{"compound": "bare W(110) against amorphous Si₃N₄ having 4.3 NH₂ and 4.3 NH sites per nm²", "system": "initial uptake of HfCl4 after the inhibitor hexafluoroacetylacetone (enol) (100 Pa; a layer with a one-molecule gap in each cell wherever it stays), precursor at 10 Pa", "method": "transition-state theory on r²SCAN+rVV10 (no better than guessing on published processes)", "remark": "this method missed its lab check on sticking probabilities; first steps on ideal surfaces, not a film's selectivity; one patch of a glass that a learned potential made; the slab has a lower form; this approach missed its lab check on selectivity; uptake on Si3N4 may be too high; uptake on W(110) may be too high", "log10 uptake rate on W(110) minus log10 uptake rate on Si₃N₄ at 150 °C": 0.0, "log10 uptake rate on W(110) minus log10 uptake rate on Si₃N₄ at 250 °C": 0.5, "log10 uptake rate on W(110) minus log10 uptake rate on Si₃N₄ at 350 °C": 1.0}